Calculated properties

4H-carborundum in P6₃mc, P_Si-B_C, 4H polytype, charge 0, C3v symmetry, atom: the defect's B, with 1 P and 3 Si as neighbours | PBEsol at r²SCAN's lattice | Einstein frequency along the stiffest axis (all other atoms fixed) 811 cm⁻¹
orthorhombic hafnium(IV) oxide in Pca2₁, C_O-C_O, charge +4, at a 4-fold site of O, C1 symmetry, atom: the other of the defect's two C, with 1 C, 4 Hf and 4 O as neighbours | r²SCAN | Einstein frequency along the stiffest axis (all other atoms fixed) 1131 cm⁻¹ | ν̃_E (intermediate-stiffness axis, all other atoms fixed) 716 cm⁻¹ | Einstein wavenumber along the softest principal axis (all other atoms fixed) 429 cm⁻¹
zinc monoxide, Vac_O-Na_Zn, charge -1, Cs symmetry, atom: the defect's Na, with 3 O as neighbours | PBEsol at r²SCAN's lattice | Einstein frequency along the stiffest axis (all other atoms fixed) 281 cm⁻¹
hafnium zirconate in Pc, Sc_Hf-N_O, polar orthorhombic phase, Hf and Zr in alternate (001) planes, charge +1, at a 3-fold site of O, C1 symmetry, atom: the defect's N, with 1 O, 1 Sc and 1 Zr as neighbours | r²SCAN | Einstein frequency along the stiffest axis (all other atoms fixed) 736 cm⁻¹ | ν̃_E (intermediate-stiffness axis, all other atoms fixed) 620 cm⁻¹ | Einstein wavenumber along the softest principal axis (all other atoms fixed) 329 cm⁻¹
zincblende boron nitride, Si_B-S_N, charge 0, Cs symmetry, atom: the defect's Si, with 3 N, 1 B and 1 S as neighbours | RPBE at r²SCAN's lattice (remark: may depend on the cell's size and k-points) | Einstein frequency along the stiffest axis (all other atoms fixed) 692 cm⁻¹
rhombohedral perovskite lanthanum aluminium oxide, Hᵢ-Si_Al, charge 0, C1 symmetry, atom: the defect's H, with 1 Al, 2 O and 2 La as neighbours | r²SCAN (remark: may depend on the cell's size and k-points) | Einstein frequency along the stiffest axis (all other atoms fixed) 1560 cm⁻¹ | ν̃_E (intermediate-stiffness axis, all other atoms fixed) 1340 cm⁻¹ | Einstein wavenumber along the softest principal axis (all other atoms fixed) 1182 cm⁻¹
germanium, Liᵢ defect, at the measured lattice, charge +1, Td symmetry, atom: the defect's Li, with 10 Ge as neighbours | r²SCAN | Einstein frequency along the stiffest axis (all other atoms fixed) 353 cm⁻¹ | ν̃_E (intermediate-stiffness axis, all other atoms fixed) 351 cm⁻¹ | Einstein wavenumber along the softest principal axis (all other atoms fixed) 347 cm⁻¹
cubic scandium sesquioxide, N_O-Mg_Sc, charge +1, C1 symmetry, atom: the defect's N, with 1 O, 1 Mg and 2 Sc as neighbours | r²SCAN | Einstein frequency along the stiffest axis (all other atoms fixed) 746 cm⁻¹ | ν̃_E (intermediate-stiffness axis, all other atoms fixed) 383 cm⁻¹ | Einstein wavenumber along the softest principal axis (all other atoms fixed) 320 cm⁻¹
bixbyite In2O3 in Ia-3, W on In's site next to interstitial O, charge +1, C1 symmetry, atom: the defect's O, with 1 W, 2 In and 4 O as neighbours | r²SCAN | Einstein frequency along the stiffest axis (all other atoms fixed) 755 cm⁻¹ | ν̃_E (intermediate-stiffness axis, all other atoms fixed) 505 cm⁻¹ | Einstein wavenumber along the softest principal axis (all other atoms fixed) 286 cm⁻¹
β-Ga2O3 in C2/m, C on O's site next to Li on Ga's site, charge +2, at a 6-fold site of Ga, 3-fold site of O and a 4-fold site of O, C1 symmetry, atom: the defect's C, with 2 O, 1 Ga and 1 Li as neighbours | r²SCAN (remark: the structure may be metastable in r2SCAN) | Einstein frequency along the stiffest axis (all other atoms fixed) 1129 cm⁻¹ | ν̃_E (intermediate-stiffness axis, all other atoms fixed) 1037 cm⁻¹ | Einstein wavenumber along the softest principal axis (all other atoms fixed) 501 cm⁻¹
zircon-type hafnium(IV) silicate, Y_Hf-Si_Hf, charge -2, C1 symmetry, atom: the defect's Si, with 3 O as neighbours | r²SCAN | Einstein frequency along the stiffest axis (all other atoms fixed) 493 cm⁻¹ | ν̃_E (intermediate-stiffness axis, all other atoms fixed) 426 cm⁻¹ | Einstein wavenumber along the softest principal axis (all other atoms fixed) 382 cm⁻¹
hexagonal germanium(IV) oxide, B_Ge defect, charge -1, C2 symmetry, atom: the defect's B, with 4 O as neighbours | r²SCAN | Einstein frequency along the stiffest axis (all other atoms fixed) 838 cm⁻¹ | ν̃_E (intermediate-stiffness axis, all other atoms fixed) 780 cm⁻¹ | Einstein wavenumber along the softest principal axis (all other atoms fixed) 776 cm⁻¹
alpha-aluminum(III) oxide in R3̄c, Cl_O defect, charge +1, C2 symmetry, atom: the defect's Cl, with 4 Al and 2 O as neighbours | RPBE at r²SCAN's lattice | Einstein frequency along the stiffest axis (all other atoms fixed) 483 cm⁻¹
gallium mononitride, Nᵢ-Ge_Ga, charge +1, C1 but nearly Cs symmetry, atom: the defect's N, with 1 N, 1 Ge and 1 Ga as neighbours | r²SCAN | Einstein frequency along the stiffest axis (all other atoms fixed) 956 cm⁻¹ | ν̃_E (intermediate-stiffness axis, all other atoms fixed) 770 cm⁻¹ | Einstein wavenumber along the softest principal axis (all other atoms fixed) 269 cm⁻¹
cubic yttrium sesquioxide in Ia3̄, Ge_Y-Al_Y, charge -1, C1 symmetry, atom: the defect's Al, with 4 O as neighbours | r²SCAN | Einstein frequency along the stiffest axis (all other atoms fixed) 475 cm⁻¹ | ν̃_E (intermediate-stiffness axis, all other atoms fixed) 435 cm⁻¹ | Einstein wavenumber along the softest principal axis (all other atoms fixed) 409 cm⁻¹
zinc-blende GaAs in F-43m, B on Ga's site next to Te on As's site, charge +1, C3v symmetry, atom: the defect's B, with 3 As and 1 Te as neighbours | r²SCAN | Einstein frequency along the stiffest axis (all other atoms fixed) 505 cm⁻¹ | ν̃_E (intermediate-stiffness axis, all other atoms fixed) 505 cm⁻¹ | Einstein wavenumber along the softest principal axis (all other atoms fixed) 412 cm⁻¹